Simulation summary

adsorbate-free W (110) facet, Ti atom (in I3Ti; bonded to 3 I, and to 4 W of the surface) of reacted TiI4 (split into I3Ti (on W) and I (on W)), adsorbed at an areal density of 0.88/nm² | r²SCAN+rVV10 (remark: other products may be lower) | minimum bond distance r_min(Ti–I): 2.76 Å | longest Ti–I bond length: 3.06 Å | distance from Ti to the nearest surface W atom: 2.64 Å | longest adsorbate–surface Ti–W bond: 3.07 Å | z − z(top heavy atom of the adsorbate-free surface): 2.1 Å